Calculated properties

Compound	Space group	System	Functional	Remark	Result
Sn₇Si	P3m1, trigonal	-	r²SCAN	-	volume per atom 33 Å^3/atom
Tl₂AlGaSe₂Te₂	-	nanosheet	PBE+D3(BJ)	doubtful	electron affinity (EA) 4.7 eV
LaPdInGa	Cmmm, orthorhombic	on the lattice of LaNiInGa	GGA-PBEsol	-	DOS within ~0.2 eV of E_F 0.651 states/eV per atom
Ga3Al2NP4	R3m	-	GGA-PBEsol	-	formation energy -0.4 eV/atom
MgZn₂SeTe₂	Imm2, orthorhombic	-2.4% biaxial strain in the (001) plane	GGA-PBEsol	-	ΔE vs. the undeformed cell 6.215 meV/atom; ⟨σ_∥⟩ (tension positive) -1.518 GPa
Al4PN3	Cm	-	WC	doubtful: it includes the strain energy of another functional's geometry	formation energy -1.0 eV/atom
Mo₃ReS₈	Pmm2, orthorhombic	-	GFN1-xTB (tight binding)	doubtful: it relaxed to a cell whose proportions differ from the given one's by over 8%	volume per atom 18 Å^3/atom
InGaS₂	P6̄m2, hexagonal	on the lattice of InGaSe2	PBE0	-	calculated minimum direct band gap 2.084 eV
WNbS₃Se	-	nanosheet, +1.5% uniaxial strain in its plane, at right angles to a shortest lattice vector	LDA	-	DOS within ~0.2 eV of E_F 0.518 states/eV per atom
ZnSnO₃	R32, rhombohedral	-	SevenNet-l3i5 (machine-learned potential)	-	formation energy -1.5 eV/atom
westerveldite (FeAs)	-	+1.5% biaxial strain in the (001) plane	GGA-PBEsol	doubtful	DOS within ~0.2 eV of E_F 0.370 states/eV per atom; ΔE vs. the undeformed cell 5.261 meV/atom
MgMo₄Al	C2/m, monoclinic	-	PBE+SOC	-	DOS within ~0.2 eV of E_F 0.784 states/eV per atom
Si₃Ge	P4̄m2, tetragonal	-	HSE06+SOC	-	calculated VBM–CBM gap 0.9 eV
AlNbO4	Pnc2	-	r²SCAN	-	calculated minimum direct band gap 3.757 eV
PdNi3F8	R-3	-	r²SCAN	-	calculated k-mesh bandgap (can be wider than the actual bandgap, values under 0.1 eV given as 0) 1.87 eV
Sc₂GaAlO₆	P6̄m2, hexagonal	-	SevenNet-l3i5 (machine-learned potential)	-	C44 112.6 GPa